Formula; Symmetry; System; Theory; Nearest-neighbor distance averaged over all atoms [Å]; Shortest center-to-vertex distance in the C coordination polyhedron [Å]; Maximum first-shell bond length around carbon [Å]
CsPbCO3F; P-6m2, hexagonal; (0001) in-plane biaxial strain of +1.5%, no out-of-plane cell relaxation; hybrid DFT (HSE06); 1.898; 1.284; 1.284